Simulation summary

rev-vdW-DF2 predicts that the band of the O-H stretch of weakly hydrogen-bonded OH bonded to Hf and Si (one mode per cell) at the reacting site after the step O-HfCl3* + iPrOH → O-HfCl2(OiPr)* + HCl (earlier: HfCl4 binds at O-H and loses Cl as HCl) on α-cristobalite SiO$_{2}$(101) surface with 4.9 single silanol groups per nm² (1.6 nm² cell) (remark: the product may have lower forms) has an average length of the bonds undergoing the stretching vibration of 0.987 Å.